Calculated properties

When the point defect Bᵢ in bixbyite Dy₂O₃ is calculated with DD-RSH-CAM (remark: a lower state may be missing; this method missed its lab check), the highest stable charge is 3 e and the lowest stable charge is -1 e.
We ran DD-RSH-CAM on the point defect Cr(Pb) in tetragonal PbTiO₃ (remark: a further charge may be stable; this method missed its lab check) and found that its highest stable charge is 3 e and its lowest stable charge is 0.00 e.
We ran DFT-HSE06 on the point defect Feᵢ in wurtzite GaN (remark: a lower state may be missing; a charge may not be stable; a further charge may be stable; this method missed its lab check) and found that its highest stable charge is 3 e.
When the point defect In(Si) in diamond cubic Si (No. 227) is calculated with DFT-HSE06 (remark: a further charge may be stable; not checked against measurements), the highest stable charge is 0.00 e and the lowest stable charge is -1 e.
When interstitial Li in rutile MgF2 (P42/mnm) is calculated with r2SCAN with HSE06 band edges (remark: a lower state may be missing; a further charge may be stable), the highest stable charge is 1 e and the lowest stable charge is 0.00 e.
When free-standing GaTe monolayer with Te at the Ga site is calculated with dielectric-dependent range-separated hybrid r2SCAN, the highest stable charge is 1 e and the lowest stable charge is -1 e.
We ran r2SCAN with HSE06 band edges on the point defect Li(Ge) in tetragonal ordered Ge₀.₂₅Si₀.₇₅ (No. 115) (alloy with ordered site occupancies) (remark: a further charge may be stable; this method missed its lab check) and found that its highest stable charge is 0.00 e.
We ran DD-RSH-CAM on the point defect Bᵢ in hexagonal La₂O₃ (remark: a lower state may be missing; a further charge may be stable; this method missed its lab check) and found that its highest stable charge is 3 e and its lowest stable charge is -3 e.